DFT results

When Ga1 Mn5 (Cmmm) is calculated with Meep, on r2SCAN, the extinction ratio of the wire grid at 248 nm is 29.5 dB and the optical transmission through the wire-grid polarizer (WGP) at 248 nm is 48 %.